Calculations on Pb2FeGe2O7 (No. 113) with DFT-r2SCAN yield a largest spin moment on one atom of 3.600 μB.
With DFT-PBEsol, we obtain for MgFeF4 (No. 65) (-0.75% uniaxial strain parallel to [001]) a largest spin moment on one atom of 3.576 μB, an energy relative to the unstrained cell of 0.324 meV/atom and a uniaxial stress, positive in tension of -0.680 GPa.